{"compound": "Zr3IrAu2Zn3", "space_group": "P-62m", "method": "DFT-r2SCAN", "real dielectric function ε1(633 nm)": 11, "ε″(633 nm)": 20}
{"compound": "Sr4AgIn12", "space_group": "Im-3m, no. 229", "method": "DFT-r2SCAN", "real dielectric function ε1(633 nm)": -19, "ε″(633 nm)": 16}
{"compound": "Hf4FeCo3", "space_group": "I4/mmm", "method": "DFT-r2SCAN", "real dielectric function ε1(633 nm)": 11, "ε″(633 nm)": 15}
{"compound": "Mg5PdZn2", "space_group": "I4/mcm", "method": "DFT-r2SCAN", "real dielectric function ε1(633 nm)": -29, "ε″(633 nm)": 13}
{"compound": "Ca2Au6Ga", "space_group": "P-3m1, no. 164", "method": "DFT-r2SCAN", "real dielectric function ε1(633 nm)": -17, "ε″(633 nm)": 15}
{"compound": "Y5Cu4Ag", "space_group": "P4/mmm, no. 123", "method": "DFT-r2SCAN", "real dielectric function ε1(633 nm)": -3.3, "ε″(633 nm)": 5.8}
{"compound": "Sc6P2OS3", "space_group": "C2/m, no. 12", "method": "DFT-r2SCAN", "real dielectric function ε1(633 nm)": -0.38, "ε″(633 nm)": 3.6}
{"compound": "TaCoRuGa", "space_group": "F-43m, no. 216", "method": "DFT-r2SCAN", "real dielectric function ε1(633 nm)": 16, "ε″(633 nm)": 16}
{"compound": "RhSbTe4", "space_group": "P2/m", "method": "r2SCAN+rVV10", "real dielectric function ε1(633 nm)": -1.7, "ε″(633 nm)": 33}
{"compound": "Sr6PdPt2", "space_group": "P-31m, no. 162", "method": "DFT-r2SCAN", "real dielectric function ε1(633 nm)": -6.3, "ε″(633 nm)": 8.8}
{"compound": "Ba2Au4In3Sb", "space_group": "P-4m2, no. 115", "method": "DFT-r2SCAN", "real dielectric function ε1(633 nm)": -9.8, "ε″(633 nm)": 18}
{"compound": "YScRh2Ga4", "space_group": "Amm2, no. 38", "method": "DFT-r2SCAN", "real dielectric function ε1(633 nm)": -3.3, "ε″(633 nm)": 16}
{"compound": "SrAgIn5", "space_group": "P4/mmm, no. 123", "method": "DFT-r2SCAN", "real dielectric function ε1(633 nm)": -21, "ε″(633 nm)": 18}
{"compound": "Y4AuTeS2", "space_group": "P2/m, no. 10", "method": "DFT-r2SCAN", "real dielectric function ε1(633 nm)": -3.3, "ε″(633 nm)": 8.2}
{"compound": "CaCu6Ga2", "space_group": "P4/mmm, no. 123", "method": "DFT-r2SCAN", "real dielectric function ε1(633 nm)": -13, "ε″(633 nm)": 11}
{"compound": "TiNb2Ga", "space_group": "P4/mmm, no. 123", "method": "DFT-r2SCAN", "real dielectric function ε1(633 nm)": 0.27, "ε″(633 nm)": 32}